hybrid DFT (HSE06) predicts that H interstitial in amorphous In-Ga-Zn-O (In:Ga:Zn = 3:1:1) (averaged over sites) (remark: a learned potential made the glass; not checked against measurements; the RPA puts such levels lower in energy; some of its traps are shallow in r2SCAN, and may ionise in a larger cell) has an E_CBM - E(-1/+1) of -0.94 eV and a +1/-1 defect level depth below the conduction band edge (positive = below E_C), after any hop to a lower-energy site in each charge state of -0.94 eV.
hybrid DFT (HSE06) gives V_O containing one H in amorphous In_1Ga_4Zn_1O_x (averaged over 6 sites with neighbourhood 1 In + 2 Ga) (remark: a learned potential made the glass; not checked against measurements; the RPA puts such levels lower in energy; some of its traps are shallow in r2SCAN, and may ionise in a larger cell) an E_CBM - E(-1/+1) of -0.59 eV and a +1/-1 defect level depth below the conduction band edge (positive = below E_C), after any hop to a lower-energy site in each charge state of -0.65 eV.
hybrid DFT (HSE06) predicts that a-InGaZnO (In:Ga:Zn = 5:1:6) with one O atom replaced by F (fourfold O site in the pristine host, with Ga at 1.87 Å and Zn at 2.02, 2.10 and 2.14 Å) (remark: a learned potential made the glass; not checked against measurements; one site in one model; may include the glass's own relaxation) has an E_CBM - E(-1/+1) of -0.75 eV.
dielectric-dependent range-separated hybrid r2SCAN predicts that O on B's site beside Cl on N's site in free-standing monolayer h-BN (remark: the same atoms are lower as another defect; the conduction band edge is a weakly bound state; such values missed their lab check) has an E_CBM - E(0/+1) of 5.22 eV and an E_CBM - E(-1/0) of 3.10 eV.
DFT (r2SCAN) predicts that O_i in low-density a-InGaZnO4 (ρ = 4.75 g/cm³) (peroxo site, q = 0 geometry: d(O–Ga) = 1.91 Å, d(O–Zn) = 2.03 Å, d(O′–Ga) = 1.89 Å, d(O′–Zn) = 2.20 Å) (remark: a learned potential made the glass; not checked against measurements, and a related check on crystals missed; a single hole may be bound too weakly; one site in one model; a lower form of another sort isn't counted) has an E_CBM - E(-1/0) of 0.67 eV, an E_CBM - E(-2/-1) of 1.07 eV, an E(-1/0) - E_VBM of 0.93 eV and an E(-2/-1) - E_VBM of 0.53 eV.
hybrid DFT (HSE06) gives V_O defect in amorphous In-Zn oxide, In/Zn = 2/1 (168-atom model no. 6) (remark: a learned potential made the glass; not checked against measurements; the RPA puts such levels lower in energy) an E_C − ε(+2/0) with each charge state at its lowest-energy site of -0.36 eV.
hybrid DFT (HSE06) predicts that O interstitial in amorphous Ga-Zn-O (Ga:Zn = 2:1) (site that forms a peroxide in charge state 0, with one O bonded to Ga at 1.86 and 1.92 Å and the other to Ga at 2.04 Å and Zn at 2.11 Å) (remark: a learned potential made the glass; not checked against measurements, and a related check on crystals missed; the RPA puts such levels lower in energy; one site in one model) has an E_CBM - E(-2/0) of 1.79 eV.
HISS predicts that self-trapped holes (peroxide, charge state +2) in amorphous In-Zn-O (In:Zn = 1:5) (residing within a few Å of oxygen at the upper edge of the valence band, initially bound to zinc at 1.97, 1.98 and 2.09 Å and to indium at 2.10 Å) (remark: a learned potential made the glass; not checked against measurements, and a related check on crystals missed; one site in one model) has an E_CBM - E(0/+2) of 1.88 eV and an E(0/+2) - E_VBM of 1.15 eV.
HSE06 (relaxed in HSE06) predicts that a-InGaZnO (In:Ga:Zn = 1:2:1) with one O atom replaced by F (O site with Ga–O = 1.84 Å, Zn–O = 1.92 Å and In–O = 2.10 Å before defect formation) (remark: a learned potential made the glass; not checked against measurements; one site in one model) has an E_CBM - E(-1/+1) of -0.41 eV.
HISS gives the N_O defect in a-In-Ga-O (In/Ga = 1/1) (on a host O site, original nearest neighbours Ga (1.90 Å), Ga (1.92 Å) and In (2.24 Å)) (remark: a learned potential made the glass; not checked against measurements, and a related check on crystals missed; one site in one model; may include the glass's own relaxation; includes a lasting rearrangement of the glass) an E_CBM - E(-1/+1) of 1.00 eV and an E(-1/+1) - E_VBM of 2.61 eV.
DD-PBE0 gives a-InGaZnO (In:Ga:Zn = 3:2:1) with one O atom replaced by Cl (averaged over sites) (remark: a learned potential made the glass; not checked against measurements; some of its traps are shallow in r2SCAN, and may ionise in a larger cell) an E_CBM - E(-1/+1) of -0.58 eV.
HISS gives the N_O defect in a-Ga-Zn-O (Ga/Zn = 5/1) (on a host O site, original nearest neighbours Ga (1.84 Å), Ga (1.86 Å) and Zn (2.03 Å)) (remark: a learned potential made the glass; not checked against measurements, and a related check on crystals missed; a single hole may be bound too weakly; one site in one model) an E_CBM - E(0/+1) of 2.42 eV, an E_CBM - E(-1/0) of 2.03 eV, an E(0/+1) - E_VBM of 2.21 eV and an E(-1/0) - E_VBM of 2.60 eV.
hybrid DFT (HSE06) gives V_O defect in amorphous Ga-Zn oxide, Ga/Zn = 1/5 (150-atom model no. 2) (remark: a learned potential made the glass; not checked against measurements; the RPA puts such levels lower in energy; corrected for the glass's own relaxation) an E_C − ε(+2/0) with each charge state at its lowest-energy site of 0.15 eV.
DD-PBE0 gives O interstitial in amorphous In-Ga-Zn-O (In:Ga:Zn = 1:3:6) (site geometry at q = 0: peroxide, O(1)–Ga 1.92 Å, O(1)–Zn 2.23 Å, O(2)–Ga 1.92, 1.94 Å) (remark: a learned potential made the glass; not checked against measurements, and a related check on crystals missed; one site in one model) an E_CBM - E(-2/0) of 1.70 eV and an E(-2/0) - E_VBM of 2.10 eV.
DFT (r2SCAN) predicts that a-Ga2O3:O_i (site where the 0 charge state forms a peroxide anion, each O coordinated to two Ga, at 1.97 and 1.98 Å for one O and 1.94 and 1.95 Å for the other) (remark: a learned potential made the glass; not checked against measurements, and a related check on crystals missed; the RPA puts such levels lower in energy; one site in one model) has an E_CBM - E(-2/0) of 1.40 eV.
HISS gives O interstitial in amorphous In-Zn-O (In:Zn = 1:1) (at a site where it rests at charge 0 as a peroxide ion, with O bonded to Zn at 1.97 Å, In at 2.33 Å, In at 2.40 Å, and O bonded to In at 2.17 Å, Zn at 2.35 Å, In at 2.38 Å) (remark: a learned potential made the glass; not checked against measurements, and a related check on crystals missed; one site in one model) an E_CBM - E(-2/0) of 0.83 eV and an E(-2/0) - E_VBM of 2.02 eV.
HSE06 (relaxed in HSE06) gives O interstitial in amorphous In-Ga-Zn-O (In:Ga:Zn = 4:2:3) (at a site where it rests at charge 0 as a peroxide ion, with O bonded to In at 2.12 Å, In at 2.20 Å, In at 2.55 Å, and O bonded to Zn at 1.94 Å, In at 2.18 Å, Ga at 2.23 Å) (remark: a learned potential made the glass; not checked against measurements, and a related check on crystals missed; one site in one model; includes a lasting rearrangement of the glass) an E_CBM - E(-1/0) of 0.41 eV, an E_CBM - E(-2/-1) of 1.29 eV, an E(-2/0) - E_VBM of 1.54 eV, an E(-1/0) - E_VBM of 1.98 eV and an E(-2/-1) - E_VBM of 1.10 eV.
DD-PBE0 gives interstitial O in amorphous In-Ga-Zn oxide (In:Ga:Zn = 1:1:2) (at a site where it rests at charge 0 as a peroxide ion, with O bonded to Zn at 1.96 Å, In at 2.16 Å, and O bonded to Zn at 2.00 Å, Zn at 2.25 Å) (remark: a learned potential made the glass; not checked against measurements, and a related check on crystals missed; a single hole may be bound too weakly; one site in one model) an E_CBM - E(-1/0) of 0.75 eV, an E_CBM - E(-2/-1) of 1.77 eV, an E(-1/0) - E_VBM of 2.79 eV and an E(-2/-1) - E_VBM of 1.77 eV.
hybrid DFT (HSE06) gives oxygen vacancy in amorphous In–Ga–Zn–O (In:Ga:Zn = 2:3:1) (averaged over sites) (remark: a learned potential made the glass; not checked against measurements; the RPA puts such levels lower in energy; some of its traps are shallow in r2SCAN, and may ionise in a larger cell) an E_CBM - E(0/+2) of -0.03 eV, a +2/0 defect level depth below the conduction band edge (positive = below E_C), after any hop to a lower-energy site in each charge state of -0.18 eV and a +2/0 charge transition level below the conduction-band edge, without any site change between charge states of 0.09 eV.
hybrid DFT (HSE06) predicts that a-InGaZnO (In:Ga:Zn = 2:1:1) with one O atom replaced by F (where the host O had one 1.87 Å bond to Ga and two bonds to In of 2.05 and 2.14 Å) (remark: a learned potential made the glass; not checked against measurements; one site in one model; includes a lasting rearrangement of the glass) has an E_CBM - E(-1/+1) of -0.45 eV.
HISS predicts that O interstitial in amorphous In-Zn-O (In:Zn = 1:3) (at a site where it rests at charge 0 as a peroxide ion, with O bonded to Zn at 1.98 Å, In at 2.18 Å, and O bonded to Zn at 1.94 Å, Zn at 2.08 Å, In at 2.27 Å) (remark: a learned potential made the glass; not checked against measurements, and a related check on crystals missed; one site in one model; includes a lasting rearrangement of the glass) has an E_CBM - E(-2/0) of 1.10 eV and an E(-2/0) - E_VBM of 1.84 eV.
DD-PBE0 predicts that the Cl_O defect in a-In-Ga-O (In/Ga = 3/1) (averaged over sites) (remark: a learned potential made the glass; not checked against measurements; some sites trap no further electrons; some of its traps are shallow in r2SCAN, and may ionise in a larger cell) has an E_CBM - E(-1/+1) of -0.51 eV.
HISS predicts that the N_O defect in a-In-Ga-O (In/Ga = 1/5) (at the position of a host O atom formerly bound to Ga (1.84 Å), Ga (1.90 Å) and Ga (1.98 Å)) (remark: a learned potential made the glass; not checked against measurements, and a related check on crystals missed; a single hole may be bound too weakly; one site in one model) has an E_CBM - E(0/+1) of 1.30 eV and an E(0/+1) - E_VBM of 2.89 eV.
DFT (r2SCAN) gives interstitial O in amorphous In-Zn oxide (In:Zn = 1:2) (at a site where it rests at charge 0 as a peroxide ion, with O bonded to In at 2.18 Å, In at 2.23 Å, In at 2.32 Å, and O bonded to Zn at 2.02 Å, Zn at 2.05 Å, Zn at 2.27 Å) (remark: a learned potential made the glass; not checked against measurements, and a related check on crystals missed; a single hole may be bound too weakly; one site in one model; includes a lasting rearrangement of the glass; a lower form of another sort isn't counted) an E_CBM - E(-1/0) of 0.20 eV, an E_CBM - E(-2/-1) of 0.72 eV, an E(-1/0) - E_VBM of 0.62 eV and an E(-2/-1) - E_VBM of 0.10 eV.
DD-PBE0 gives the Cl_O defect in a-In-Ga-O (In/Ga = 1/2) (at the position of a host O atom formerly bound to Ga (1.86 Å), Ga (1.87 Å) and Ga (2.06 Å)) (remark: a learned potential made the glass; not checked against measurements; one site in one model; includes a lasting rearrangement of the glass) an E_CBM - E(-1/+1) of -0.43 eV.
hybrid DFT (HSE06) predicts that the F_O defect in a-Ga-Zn-O (Ga/Zn = 1/1) (where the host O had one 1.80 Å bond to Ga and two bonds to Zn of 1.85 and 1.96 Å) (remark: a learned potential made the glass; not checked against measurements; one site in one model; the ion has left its site, so it's more like an interstitial near a neutral vacancy; includes a lasting rearrangement of the glass) has an E_CBM - E(-1/+1) of -0.07 eV.